DFT results

Formula, Symmetry, System, Method, Remark, Result, measured
SiO2, Pna21, "(010) surface, 7.1 Å film", PBE, -, electron affinity (EA) 4.48 eV, SiO2 (amorphous): electron affinity = 0.9 eV (298 K)
ilmenite-type zinc metatitanate, R-3, -, PBEsol, -, cell length a 5.064 angstrom; cell length c 13.83 angstrom; theoretical density 5.233 g/cm³; ⟨d_NN⟩ 1.899 angstrom; min. internuclear distance 1.870 angstrom, "a = 5.079, c = 13.927 Å (ilmenite), density = 5.12 g/cm³ (298 K)"
HfTiN, Cmmm, -, PBEsol, without LO-TO splitting, top zone-centre optical mode 617 cm⁻¹, -
PtNiAl2, Pmn21, -, PBE+rVV10L, -, electronic density of states near the Fermi level (within about 0.2 eV) 0.355 states/eV per atom, -
TaNbN, P31m, -, PBE, -, cell length a 5.313 angstrom; cell length c 4.975 angstrom, -
AlInPAs, Cm, -, PW91, doubtful: it includes the strain energy of another functional's geometry, ΔH_f -0.42 eV per atom, -
tantalum ditelluride, P6₃mc, -, PBE+D3(BJ), -, electronic density of states near the Fermi level (within about 0.4 eV) 0.688 states/eV per atom, -
PdPt₃Ge₂Si₂, Cc, -, PBE, -, volume per atom 16.1 A^3/atom, -
ordered In₀.₇₅Ga₀.₂₅Te, Pm, "2D sheet, 3-layer-thick film", r²SCAN+D3(BJ), -, ⟨d_NN⟩ 2.727 angstrom; vertical height h between the lowest and highest atoms 23.13 angstrom; average layer-to-layer distance 8.804 angstrom, -
FeNbSe₄, Cm, "2D sheet, 2-layer-thick film", LDA, doubtful, electronic density of states near the Fermi level (within about 0.2 eV) 0.315 states/eV per atom, -
Ta2VCN2, Amm2, -, rVV10, -, electronic density of states near the Fermi level (within about 0.2 eV) 0.202 states/eV per atom, -
CaCrF₄, I4/mcm, "Cl incorporated on the F sublattice, 1 out of 16", PBEsol, -, total spin magnetic moment of the cell 16 μB; max. atomic spin moment m_s 3.424 μB, -